rutile GeO2 (space group P42/mnm), vacancy of Ge next to interstitial H, charge -2, spin 1/2, about Cs symmetry, nucleus: Ge with 6 O at 1.76 to 1.97 Å, 1.91 Å from the atom with the most spin
functional: PBEsol on HSE06 geometries
remark: the isotropic part lacks core polarization
isotropic hyperfine coupling A_iso of the ⁷³Ge nucleus: 11.2 MHz
⁷³Ge anisotropic hf coupling A_aniso (A∥ = A_iso + 2A_aniso): 0.22 MHz